formula; symmetry; functional; lowest ω_opt(Γ) (< 0 if imaginary) [cm-1]
SrInAgSSe2; Cmcm; SevenNet-0 (machine-learned potential); -49.73
Nb3Al2; P4/mbm; DFT-PBEsol; 101.9
Sc9In2GaN3; P-3m1; PET-OMat-S (machine-learned potential); 111.2
CF3I; Cmce; r2SCAN+D3(BJ); 11.17